DFT results

| formula | space group | case | theory | remark | result |
|---|---|---|---|---|---|
| Ba₂ScO₃Cl | P4/nmm, #129 | - | DFT-PBEsol | - | electron effective mass 0.57 electron masses |
| V5Ru | Cmmm | - | DFT-r2SCAN | without LO-TO splitting | highest zone-center phonon 307 cm⁻¹ |
| AgGaI₄ | I4̄, #82 | - | GW (G0W0@r²SCAN) | - | calculated band gap 4.3 eV |
| ordered Mg₀.₅Cd₀.₅O | I4̄2d, #122 | - | DFT (LDA) | - | volume 13 Å³ per atom |
| Ga2Te5 | I4/m | - | HSE12 | - | volume 32 Å³ per atom |
| RbK₃Na₂As₂ | P3m1, #156 | uniaxial strain ∥ [112̄0]: -3%, transverse dimensions constant | DFT-PBEsol | - | calculated band gap 0.2 eV |
| SnGeSi₄ | P3m1, #156 | - | DFT (LDA) | - | formation energy 0.1 eV per atom |
| ordered Hg₀.₂₅Zn₀.₇₅Se | R3m, #160 | - | DFT-HSE06 | - | formation energy -0.7 eV per atom |
| Ca₂MgPAs | Cmc2₁, #36 | +2.4% biaxial strain in (010), no Poisson relaxation | DFT-r2SCAN | - | static dielectric constant 16 |
| AlBN₂ | Pmn2₁, #31 | under biaxial strain of -1.5% in the (001) plane | BEEF-vdW | - | volume 8 Å³ per atom |
| MgHgTe2 | I-42d | - | DFT-r2SCAN | - | volume 35 Å³ per atom |
| LiK₂AlCl₆ | Fm3̄m, #225 | - | DFT (LDA) | - | volume 21 Å³ per atom |
| Fr2Na3I2Cl3 | Cm | - | HLE17 | doubtful | hole mass (harmonic mean over directions) 2.245 m_e |
| LaZrPd₂Sb₂ | P3̄m1, #164 | - | BEEF-vdW | - | volume 23 Å³ per atom |
| Ag₂NiSn | P4/mmm, #123 | - | BLYP | - | formation energy 0.2 eV per atom |
| MgSc₂HfO₆ | R3, #146 | - | SevenNet-0 (machine-learned potential) | - | bulk modulus 157 GPa |
| TiTaCSi | Pmm2, #25 | - | r²SCAN+SOC | - | density of states within about 0.2 eV of the Fermi level 0.484 states/eV per atom |
| FeMn₃B₂ | Fmm2, #42 | under biaxial strain of +2% in the (001) plane | DFT-PBEsol | - | lowest optical phonon at the zone centre (negative if imaginary) 230.8 cm⁻¹ |
| TaPd₂Al | P4/mmm, #123 | under biaxial strain of +2% in the (001) plane | DFT-HSE06 | - | lowest optical phonon at the zone centre (negative if imaginary) 115.6 cm⁻¹ |
| ZrIn₃ | I4/mmm, #139 | +2.4% biaxial strain in (001), no Poisson relaxation | DFT-HSE06 | - | calculated band gap 0.0 eV |
| ZrPt₃Si₂ | P6/mmm, #191 | - | BEEF-vdW | - | lowest optical phonon at the zone centre (negative if imaginary) -68.23 cm⁻¹ |
| CdTiTeO₆ | P312, #149 | - | DFT (LDA) | - | volume 12 Å³ per atom |
| Sr₃CaAu₄P₄ | C2/m, #12 | - | DFT-r2SCAN | - | volume 23 Å³ per atom |
| ordered Mg₀.₇₅Cd₀.₂₅O | P4/nmm, #129 | - | DFT-PBEsol | - | volume 11 Å³ per atom |